Q: What does HSE give for the (11-20) surface of KHBr2 in P63/mmc (5.1 Å thin film)?
A: The ionization potential is 7.67 eV.

Task: estimate the r2SCAN+rVV10 result for the (010) surface of ZnVO3 in Cmcm (15.2 Å thin film).
Answer: ionization potential 5.63 eV

Q: What does HSE give for a (10-10) surface slab of Na3Ba3As2Bi (thickness ≈ 7 Å, indices referred to the ordered cell, Sr substituted for the outermost Ba)?
A: The ionization potential is 2.78 eV.

Q: What does r²SCAN give for the (11-20) surface of ordered Ga0.5Al0.5P in R-3m (5.8 Å thin film)?
A: The ionization potential is 5.14 eV.